Computed values

- AgCuBr4 (space group C2/c, #15): r²SCAN+rVV10 atomic volume 26.9 Å3/atom
- Na4AgAt5 (space group R-3m, #166): r²SCAN+rVV10 atomic volume 34.5 Å3/atom
- Cs2PbCl3F (space group Immm): r²SCAN+rVV10 atomic volume 33.9 Å3/atom
- Sc2Ir4AlSi3 (space group P-4m2): r2SCAN meta-GGA atomic volume 16.0 Å3/atom